{"compound": "the gas-phase dissociative electron attachment e⁻ + CHF2CF2 → CHF2CF + F⁻", "system": "parent molecule: 1,1,2,2-tetrafluoroethyl radical", "method": "r²SCAN-D4//ωB97X-D3(BJ)", "remark": "not checked against measurements", "thermochemical threshold energy at 0 K [eV]": 1.86}
{"compound": "gas-phase CrO2(OH) fragmenting into CrO(OH) and atomic oxygen", "method": "ωB97M-V//ωB97X-D3(BJ)", "remark": "not checked against measurements; unsure, as CCSD(T) disagrees; the double hybrid and the other functionals disagree", "bond dissociation energy at 0 K [eV]": 4.37}
{"compound": "an isolated pair of neutral Mg and Os atoms", "system": "lowest electronic state found, relative to the separate atoms", "method": "scalar-relativistic MP2", "remark": "not checked against measurements; lacks spin-orbit coupling, which matters here; less sure, as one determinant describes the pair poorly", "interaction energy (0.9 Å apart) [eV]": 171.5}
{"compound": "polar orthorhombic (Pca21) HfO2 with Nd on 12.5% of the cation sites and compensating vacancies on 3.12% of the O sites", "system": "stress-free, one quasi-random Hf28Nd4O62 cell", "method": "r2SCAN", "remark": "the polar phase is strongly distorted", "mean static permittivity (at fixed strain)": 25.0, "static permittivity along the long axis a (at fixed strain)": 20.9, "static permittivity along b (at fixed strain)": 26.6, "static permittivity along the polar axis c (at fixed strain)": 27.5}